When a Ti3SiC2/AlSb (001) Schottky junction is calculated with r2SCAN meta-GGA, the specific interfacial energy is -0.345 J m-2. When cubic Ag (100) grown on hexagonal LiO (10-12), fit 2 is calculated with r²SCAN+rVV10 (remark: this method failed a lab check: work of separation), the work of separation is 1.58 J m-2. When a film of W (110) on YOF (0001) is calculated with r²SCAN+rVV10 (remark: this method failed a lab check: a work of adhesion's change between two substrates), the work of separation is 0.610 J m-2, the work of adhesion (capped at twice the metal surface energy) is 0.613 J m-2 and the contact angle is 148 degrees. We ran r2SCAN meta-GGA on Hf2Ti [P63/mmc] and found that its compression modulus is 100 GPa. We ran r²SCAN+rVV10 on hexagonal MoP (10-10) grown on orthorhombic BeAl2O4 (010) and found that its shortest interatomic distance across the interface is 1.68 angstrom and its potential step due to the interface dipole is 1.38 eV. When R-3c Zr3O(0001) on Fd-3m ScNi2(111) is calculated with r²SCAN+rVV10, the work of separation is 4.59 J m-2, the shortest interatomic distance across the interface is 2.43 angstrom and the contact potential difference Φ(Zr3O) − Φ(ScNi2) is -0.366 eV. When cubic Pb (100) grown on hexagonal YInO3 (10-10), fit 2 is calculated with r²SCAN+rVV10, the shortest interatomic distance across the interface is 2.28 angstrom and the potential step due to the interface dipole is 0.713 eV. We ran r²SCAN+rVV10 with HSE06 band edges on antimonene monolayer on a Ru (0001) electrode (remark: this method failed a lab check: a barrier's change between two contacts, against spectra) and found that its n-type Schottky barrier is 0.895 eV and its p-type Schottky barrier is 0.575 eV. When Tb3Al [Pm-3m] is calculated with r2SCAN meta-GGA, the volume per atom is 26.9 Å³ per atom. We ran r²SCAN with hybrid band edges on Hf0.5Sc0.5O1.27N0.32/4H-SiC (remark: a learned potential made the glass) and found that its valence band offset (VBO, barrier for holes) is 1.36 eV. We ran r2SCAN meta-GGA on Hf2TiN2 [C2/m] and found that its modulus of rigidity (G) is 133 GPa and its Young's modulus is 331 GPa. When the cubic Li3Sb (110)/cubic ZnS (110) interface is calculated with r²SCAN+rVV10 with HSE06 band edges, the VBM of Li3Sb relative to ZnS is 2.07 eV and the CBM of Li3Sb relative to ZnS is -0.304 eV. When the cubic Au (110)/cubic ZnSe (110) contact is calculated with r²SCAN+rVV10 with HSE06 band edges (remark: this method failed a lab check: a barrier's change between two metals on one substrate), the n-type Schottky barrier is 1.17 eV and the p-type Schottky barrier is 1.17 eV. Measurements on Au on ZnSe find a Schottky barrier for electrons of 1.4 eV (298 K, n-type, Al-doped, approximate, photocurrent threshold) and a Schottky barrier for holes of 1.34 eV (interface Fermi level above valence band maximum). When the cubic KBr (100)/tetragonal SnO2 (110) interface is calculated with r²SCAN+rVV10 with HSE06 band edges, the VBM of KBr relative to SnO2 is 0.467 eV and the CBM of KBr relative to SnO2 is 3.13 eV. When rhombohedral TlSbTe2 (0001) grown on cubic GaAs (111)A, fit 2 is calculated with r²SCAN+rVV10, the work of separation is 0.499 J m-2, the shortest interatomic distance across the interface is 2.85 angstrom and the potential step due to the interface dipole is -0.775 eV. We ran r²SCAN+rVV10 on hexagonal HfB2 (0001) grown on cubic HoAuSn (110) (remark: this method failed a lab check: work of separation) and found that its work of separation is 3.31 J m-2.